surface reaction CH3OH(ads) + F(ads) → CH3O(ads) + HF(ads) on Rh(111) bearing 9.9 preadsorbed F per nm², 1.01 nm² cell by optB88-vdW//rev-vdW-DF2 (remark: the same calculation in rev-vdW-DF2 missed its lab check on clean surfaces' barriers; an adsorbed state may be short-lived) => E_a,rev (from separately adsorbed products) 1.25 eV